Simulation summary

Task: estimate the HSE06 result for trigonal BaCoPuO6 (#163).
Answer: largest sphere-integrated Pu moment magnitude 1.36 μB and largest sphere-integrated O moment magnitude 0.10 μB

Task: estimate the HSE06 result for monoclinic Li2Ni(PO4)2 (#8).
Answer: largest sphere-integrated Ni moment magnitude 1.83 μB and largest sphere-integrated O moment magnitude 0.42 μB

Task: estimate the HSE06 result for AgAuF5 (C2/c).
Answer: largest sphere-integrated Ag moment magnitude 0.58 μB

Task: estimate the HSE06 result for monoclinic SrAg2MnBr8 (#10).
Answer: largest sphere-integrated Mn moment magnitude 4.29 μB, largest sphere-integrated Ag moment magnitude 0.21 μB and largest sphere-integrated Br moment magnitude 0.19 μB

Q: What does HSE06 give for orthorhombic samarium manganite (#62) (remark: 4f moments left out)?
A: The largest sphere-integrated Mn moment magnitude is 3.33 μB.

Task: estimate the HSE06 result for orthorhombic Sr3CoTaO7 (#42).
Answer: largest sphere-integrated Co moment magnitude 3.02 μB and largest sphere-integrated O moment magnitude 0.16 μB

Task: estimate the HSE06 result for CrMoO4 (I41md).
Answer: largest sphere-integrated Cr moment magnitude 2.46 μB and largest sphere-integrated Mo moment magnitude 0.60 μB

Task: estimate the HSE06 result for monoclinic Fe(NH3)3F3 (#14).
Answer: largest sphere-integrated Fe moment magnitude 4.05 μB and largest sphere-integrated F moment magnitude 0.11 μB

Task: estimate the HSE06 result for CuZnNiF6 (P42nm).
Answer: largest sphere-integrated Ni moment magnitude 1.75 μB and largest sphere-integrated Cu moment magnitude 0.84 μB

Task: estimate the HSE06 result for monoclinic Rb5OsO6 (#12).
Answer: largest sphere-integrated Os moment magnitude 0.43 μB

Q: What does HSE06 give for Ag3CdF7 (Cm)?
A: The largest sphere-integrated Ag moment magnitude is 0.57 μB and the largest sphere-integrated F moment magnitude is 0.14 μB.

Task: estimate the HSE06 result for RbCr(PO4)2 (P-3).
Answer: largest sphere-integrated Cr moment magnitude 1.59 μB and largest sphere-integrated O moment magnitude 0.10 μB

Q: What does HSE06 give for LaNiB3O7 (Cmme)?
A: The largest sphere-integrated Ni moment magnitude is 1.69 μB.

Task: estimate the HSE06 result for CoMo2Sb2O10 (C2/c).
Answer: largest sphere-integrated Co moment magnitude 2.62 μB

Q: What does HSE06 give for trigonal CsCdMn2Br8 (#147)?
A: The largest sphere-integrated Mn moment magnitude is 4.26 μB.

Q: What does HSE06 give for NaMoP2O7 (P21/c)?
A: The largest sphere-integrated Mo moment magnitude is 1.72 μB.